Simulation summary

crystal & space group & system & method & remark & result \\
\hline
tetragonal thorium nitride bromide & P4/nmm & thorium self-interstitial & r²SCAN+rVV10 with HSE06 band edges & - & (0/1-) thermodynamic transition level above the valence band edge 2.99 eV; (0/1-) thermodynamic transition level below the conduction band edge 0.64 eV; (1-/2-) thermodynamic transition level above the valence band edge 3.40 eV; (1-/2-) thermodynamic transition level below the conduction band edge 0.22 eV \\
RhF3 & R-3c & F vacancy & HSE06 & - & (1+/0) thermodynamic transition level above the valence band edge 0.89 eV; (1+/0) thermodynamic transition level below the conduction band edge 2.25 eV; (0/1-) thermodynamic transition level above the valence band edge 2.11 eV; (0/1-) thermodynamic transition level below the conduction band edge 1.04 eV \\
alpha-alumina & - & oxygen vacancy paired with germanium replacing aluminum & r2SCAN & Ge_Al–v_O(-3) can rearrange into a lower defect; Ge_Al–v_O can rearrange into a lower defect & (2-/3-) thermodynamic transition level above the valence band edge 6.32 eV \\
tetragonal AgMg$_{2}$InSe$_{4}$ & I-42m & selenium vacancy & HSE06 & further charges may be stable & (2+/0) thermodynamic transition level above the valence band edge 1.00 eV; (2+/0) thermodynamic transition level below the conduction band edge 1.21 eV \\
K4B10O15(OH)4 & C2/c & Pm on K's site, site 8f at 0.22 0.39 0.35 & r²SCAN with HSE06 band edges & 4f levels left out & (2+/1+) thermodynamic transition level above the valence band edge 4.04 eV; (2+/1+) thermodynamic transition level below the conduction band edge 2.97 eV; (1+/0) thermodynamic transition level above the valence band edge 5.14 eV; (1+/0) thermodynamic transition level below the conduction band edge 1.87 eV; (0/1-) thermodynamic transition level above the valence band edge 5.73 eV; (0/1-) thermodynamic transition level below the conduction band edge 1.28 eV \\
orthorhombic Cu$_{2}$CdSiTe$_{2}$S$_{2}$ & Fmm2 & silicon vacancy & r²SCAN with HSE06 band edges & further charges may be stable & (2+/1+) thermodynamic transition level above the valence band edge 0.22 eV; (2+/1+) thermodynamic transition level below the conduction band edge 0.95 eV \\
tetragonal MgCdZn$_{2}$Te$_{4}$ & I-42m & magnesium vacancy & DD-RSH-CAM & further charges may be stable & (1-/2-) thermodynamic transition level above the valence band edge 0.95 eV; (1-/2-) thermodynamic transition level below the conduction band edge 1.78 eV \\
Ruddlesden–Popper Ba$_{3}$Sn$_{2}$O$_{7}$ & - & tin self-interstitial & HSE06 & further charges may be stable & (4+/2+) thermodynamic transition level above the valence band edge 2.14 eV; (4+/2+) thermodynamic transition level below the conduction band edge 1.40 eV; (2+/1+) thermodynamic transition level above the valence band edge 3.47 eV; (2+/1+) thermodynamic transition level below the conduction band edge 0.07 eV; (1+/0) thermodynamic transition level above the valence band edge 3.52 eV; (1+/0) thermodynamic transition level below the conduction band edge 0.02 eV \\
orthorhombic KCuZrSe$_{3}$ & Cmcm & copper on the zirconium site & r²SCAN with HSE06 band edges & further charges may be stable & (2-/3-) thermodynamic transition level above the valence band edge 0.45 eV; (2-/3-) thermodynamic transition level below the conduction band edge 0.56 eV \\
orthorhombic Zr$_{3}$O$_{3}$N$_{2}$ & Cmcm & zirconium self-interstitial & HSE06 & further charges may be stable & (4+/3+) thermodynamic transition level above the valence band edge 2.54 eV; (4+/3+) thermodynamic transition level below the conduction band edge 1.54 eV; (3+/2+) thermodynamic transition level above the valence band edge 2.93 eV; (3+/2+) thermodynamic transition level below the conduction band edge 1.15 eV; (2+/1+) thermodynamic transition level above the valence band edge 2.97 eV; (2+/1+) thermodynamic transition level below the conduction band edge 1.11 eV \\
rhombohedral MgZrN$_{2}$ & R-3m & erbium replacing zirconium & r²SCAN with HSE06 band edges & 4f levels left out & (0/1-) thermodynamic transition level above the valence band edge 0.01 eV; (0/1-) thermodynamic transition level below the conduction band edge 2.04 eV \\
orthorhombic silicon disulfide & - & aluminum replacing silicon & DD-RSH-CAM & - & (0/1-) thermodynamic transition level above the valence band edge 1.16 eV; (0/1-) thermodynamic transition level below the conduction band edge 3.75 eV \\
tetragonal digallium pentatelluride & I4/m & fluorine replacing tellurium, site 8h at 0.19 0.33 0 & r²SCAN+rVV10 with HSE06 band edges & further charges may be stable & (1+/1-) thermodynamic transition level above the valence band edge 1.01 eV; (1+/1-) thermodynamic transition level below the conduction band edge 0.50 eV \\
wurtzite AlN & P63mc & Be on Al's site next to a vacancy of Al & HSE06 & Be_Al–v_Al(+2) can rearrange into a lower defect; the host may rearrange around Be_Al–v_Al(+2); Be_Al–v_Al(+1) can rearrange into a lower defect; the host may rearrange around Be_Al–v_Al(+1); Be_Al–v_Al can rearrange into a lower defect & (2+/1+) thermodynamic transition level above the valence band edge 0.84 eV; (2+/1+) thermodynamic transition level below the conduction band edge 4.76 eV \\
MgTe & F-43m & F on Te's site & r²SCAN+rVV10 with HSE06 band edges & - & (1+/0) thermodynamic transition level above the valence band edge 2.33 eV; (1+/0) thermodynamic transition level below the conduction band edge 1.00 eV; (0/1-) thermodynamic transition level above the valence band edge 2.39 eV; (0/1-) thermodynamic transition level below the conduction band edge 0.94 eV \\
baddeleyite (zirconia) & - & strontium replacing zirconium paired with carbon replacing oxygen & r2SCAN & C_O–Sr_Zr(+4) is lower with its parts further apart; the host may rearrange around C_O–Sr_Zr(+4); C_O–Sr_Zr(+4) may not be converged & (4+/2+) thermodynamic transition level above the valence band edge 1.87 eV \\
delafossite copper aluminum oxide & R-3m & oxygen vacancy & DD-RSH-CAM & further charges may be stable & (2+/1+) thermodynamic transition level above the valence band edge 0.85 eV; (2+/1+) thermodynamic transition level below the conduction band edge 3.48 eV; (1+/0) thermodynamic transition level above the valence band edge 1.76 eV; (1+/0) thermodynamic transition level below the conduction band edge 2.58 eV \\
monoclinic Ge$_{3}$F$_{8}$ & P2$_{1}$/c & chlorine replacing fluorine, site 4e at 0.02 0.56 0.36 & HSE06 & - & (2+/0) thermodynamic transition level above the valence band edge 1.70 eV; (2+/0) thermodynamic transition level below the conduction band edge 4.18 eV; (0/2-) thermodynamic transition level above the valence band edge 3.63 eV; (0/2-) thermodynamic transition level below the conduction band edge 2.25 eV \\
tetragonal SrGaAlS$_{4}$ & P4/nbm & lithium replacing strontium & r²SCAN with HSE06 band edges & further charges may be stable & (1+/0) thermodynamic transition level above the valence band edge 0.56 eV; (1+/0) thermodynamic transition level below the conduction band edge 3.18 eV; (0/1-) thermodynamic transition level above the valence band edge 0.76 eV; (0/1-) thermodynamic transition level below the conduction band edge 2.99 eV \\
monoclinic AsTeSe & C2/m & arsenic vacancy & r²SCAN+rVV10 with HSE06 band edges & further charges may be stable & (0/1-) thermodynamic transition level above the valence band edge 0.00 eV; (0/1-) thermodynamic transition level below the conduction band edge 0.65 eV; (1-/3-) thermodynamic transition level above the valence band edge 0.02 eV; (1-/3-) thermodynamic transition level below the conduction band edge 0.63 eV \\
tetragonal tin(IV) fluoride & I4/mmm & nickel replacing tin & HSE06 & - & (0/1-) thermodynamic transition level above the valence band edge 1.44 eV; (0/1-) thermodynamic transition level below the conduction band edge 4.23 eV; (1-/2-) thermodynamic transition level above the valence band edge 4.49 eV; (1-/2-) thermodynamic transition level below the conduction band edge 1.18 eV \\
Sc(TeO3)F & Pnna & F on O's site, site 8e at 0.06 0.55 0.59 & HSE06 & - & (1+/0) thermodynamic transition level above the valence band edge 3.27 eV; (1+/0) thermodynamic transition level below the conduction band edge 1.32 eV; (0/1-) thermodynamic transition level above the valence band edge 3.34 eV; (0/1-) thermodynamic transition level below the conduction band edge 1.25 eV \\
monoclinic PbTi$_{2}$O$_{6}$ & C2/m & nitrogen replacing oxygen, site 4i at 0.35 0 0.89 & r²SCAN with HSE06 band edges & - & (3+/2+) thermodynamic transition level above the valence band edge 1.14 eV; (3+/2+) thermodynamic transition level below the conduction band edge 1.08 eV \\
orthorhombic SrNb$_{2}$O$_{4}$ & Pbcm & chlorine replacing oxygen, site 4d at 0.49 0.65 0.25 & HSE06 & further charges may be stable & (1+/0) thermodynamic transition level above the valence band edge 0.77 eV; (1+/0) thermodynamic transition level below the conduction band edge 1.13 eV; (0/1-) thermodynamic transition level above the valence band edge 0.90 eV; (0/1-) thermodynamic transition level below the conduction band edge 0.99 eV \\
monoclinic Nb$_{2}$O$_{2}$(Se$_{2}$O$_{5}$)(SeO$_{3}$)$_{2}$ & Pc & hydrogen at an interstitial site & r²SCAN with HSE06 band edges & - & (1+/1-) thermodynamic transition level above the valence band edge 2.86 eV; (1+/1-) thermodynamic transition level below the conduction band edge 0.85 eV \\
Mg2HgS3 & Fdd2 & interstitial H & DD-RSH-CAM & - & (1+/1-) thermodynamic transition level above the valence band edge 2.89 eV; (1+/1-) thermodynamic transition level below the conduction band edge 0.60 eV \\
CdGa4P4S & R3m & S on P's site, site 3a at 0 0 0.05 & r²SCAN with HSE06 band edges & - & (1+/0) thermodynamic transition level above the valence band edge 2.34 eV; (1+/0) thermodynamic transition level below the conduction band edge 0.02 eV \\
tetragonal yttrium oxytelluride & I4/mmm & oxygen self-interstitial & HSE06 & further charges may be stable & (0/2-) thermodynamic transition level above the valence band edge 0.95 eV; (0/2-) thermodynamic transition level below the conduction band edge 0.70 eV \\
trigonal Ra$_{2}$SrSe$_{3}$ & P-3m1 & selenium vacancy, site 2d at 1/3 2/3 0.85 & DD-RSH-CAM & further charges may be stable & (2+/1+) thermodynamic transition level above the valence band edge 2.13 eV; (2+/1+) thermodynamic transition level below the conduction band edge 1.48 eV; (1+/0) thermodynamic transition level above the valence band edge 3.14 eV; (1+/0) thermodynamic transition level below the conduction band edge 0.46 eV \\
orthorhombic (H$_{3}$O)LiSO$_{4}$ & Pna2$_{1}$ & oxygen self-interstitial & HSE06 & - & (2+/1+) thermodynamic transition level above the valence band edge 0.17 eV; (2+/1+) thermodynamic transition level below the conduction band edge 7.52 eV; (1+/0) thermodynamic transition level above the valence band edge 1.97 eV; (1+/0) thermodynamic transition level below the conduction band edge 5.72 eV; (0/1-) thermodynamic transition level above the valence band edge 2.35 eV; (0/1-) thermodynamic transition level below the conduction band edge 5.34 eV \\
Cu2HfTe2S & C2/m & Cu vacancy, site 4i at 0.29 0 0.58 & r²SCAN with HSE06 band edges & - & (0/1-) thermodynamic transition level above the valence band edge 0.02 eV; (0/1-) thermodynamic transition level below the conduction band edge 0.38 eV \\
trigonal BaMg$_{5}$As$_{4}$ & P-3m1 & lanthanum replacing barium & r²SCAN with HSE06 band edges & - & (1+/0) thermodynamic transition level above the valence band edge 1.37 eV; (1+/0) thermodynamic transition level below the conduction band edge 0.02 eV \\